Computed values

[r²SCAN on HSE06 geometries] m-hafnium(IV) oxide, Ta_Hf–Ca_Hf pair, charge -2, spin 1/2, about C1 symmetry, nucleus: O with 1 Ta at 2.04 Å and 2 Hf at 2.06 to 2.12 Å, 2.04 Å from the atom with the most spin (remark: in a test radical the isotropic part was over 25% off the all-electron value): ¹⁷O Fermi contact term = -0.62 MHz, anisotropic ¹⁷O hyperfine coupling constant b (A∥ = a + 2b) = -3.08 MHz